Calculations on the band of the symmetric Si-C stretch of CH3 bonded to Si (one mode per cell) at the reacting site after the step O-H* + SiMe3(NMe2) → O-SiMe3* + HNMe2 on hydroxylated bixbyite In2O3(111), with 3.4 bridging OH per nm² (1.8 nm² cell) with rev-vdW-DF2 (remark: such values missed their lab check in r2SCAN+rVV10; the product may have lower forms) yield an ω_harm of 594 cm-1.